Computed values

HSE06 on r²SCAN geometries run on amorphous InGaZnO₄ with a low mass density of 5.24 g cm⁻³, O atom (bonded to 1 In and 2 Ga; 2.83 Å from the defect) at an O vacancy holding two H (charge 0; as two H on metals; the missing O was bonded to 2 Ga and 1 Zn; nearest metals Zn at 1.7 Å, Ga at 2.0 Å, Ga at 2.7 Å, Zn at 2.8 Å and Zn at 3.5 Å) (remark: such values missed their lab check; a learned potential made the glass; includes a lasting rearrangement of the glass) finished: NQCC C_Q for ¹⁷O = 5.13 MHz